Simulation summary

| Compound | Symmetry | System | Theory | Remark | Result | experiment |
|---|---|---|---|---|---|---|
| rhombohedral CrAuTe2 | #166 | (11-20) surface, 3.9 Å film | HSE06 | - | electron work function 5.63 eV | - |
| tetragonal YMg2Sr | #123 | (110) surface, 8.4 Å film | r2SCAN+SOC | - | surface formation energy 0.74 J/m^2 | - |
| cubic CrLaF6 | #225 | - | r2SCAN+SOC | - | largest on-site spin moment 2.837 μB; max. abs. orbital moment on a single atom 0.029 μB | - |
| tetragonal CaSr2SbBr3 | #123 | - | HSE06 | - | calculated largest spacing between adjacent energy levels near the Fermi level 2.247 eV; calculated highest occupied to lowest unoccupied eigenvalue gap 2.247 eV | - |
| hexagonal NiMg5 | #189 | - | r²SCAN | - | average DOS within approximately ±0.4 eV of the Fermi level 0.424 states/eV per atom | - |
| monoclinic ScYLa2O6 | #6 | neutral La vacancy (site 2 of 2), 30-atom cell, from the pure elements | MS-PBEl | doubtful: it includes the strain energy of another functional's geometry | ΔEf 10.32 eV | - |
| tetragonal Hf3Ge2 | #127 | substitutional Ta on the Hf site (6-fold site), 4.17% Ta | HSE06 | - | average DOS within approximately ±0.4 eV of the Fermi level 0.466 states/eV per atom | - |
| rutile TiO2 | P42/mnm | (110) surface, 13.0 Å film | LDA | doubtful: it includes the strain energy of another functional's geometry | surface formation energy 0.78 J/m^2 | TiO2 (rutile, P42/mnm): mean surface energy = 2.2 J/m² (surface enthalpy) |
| rhombohedral Al2Pt7CaBa2 | #166 | neutral Al vacancy, 48-atom cell, from the pure elements | PET-OMat-S (machine-learned potential) | - | ΔEf 2.46 eV | - |
| monoclinic NiGeP3 | #9 | (010) surface, 5.3 Å film | r2SCAN+rVV10 | - | surface formation energy 1.16 J/m^2 | - |
| tetragonal GaRb4I5 | #79 | - | SevenNet-0+D3(BJ) (machine-learned potential) | without LO-TO splitting | maximum zone-center phonon frequency (no LO-TO splitting) 96 1/cm | - |
| rhombohedral AlTaHf2C3 | #160 | neutral Hf vacancy (site 2 of 2), 28-atom cell | WC | - | average DOS within approximately ±0.4 eV of the Fermi level 0.418 states/eV per atom | - |